Computed values

With DFT (PBEsol), we obtain for AuPTe [Cm, monoclinic] a shortest center-to-vertex distance in the Au coordination polyhedron of 2.453 Å and a maximum distance from Au to its first-shell neighbors of 3.124 Å.

Calculations on LuFeGa5 [P4/mmm, tetragonal] with hybrid DFT (HSE06) yield a near-Fermi-level density of states (DOS, window half-width ≈ 0.2 eV) of 0.289 states/eV per atom.

With hybrid DFT (HSE06), we obtain for Ti4CdAu [Pmmn, orthorhombic] (remark: doubtful: it relaxed to a cell whose proportions differ from the given one's by over 8%) a calculated energy band gap of 0.00 eV.

With PET-OMAD-S (machine-learned potential), we obtain for MgAuSb [F-43m, cubic] (biaxially strained by -1% in the (001) plane) (remark: without LO-TO splitting) a highest-frequency Γ mode without LO–TO splitting of 204 1/cm.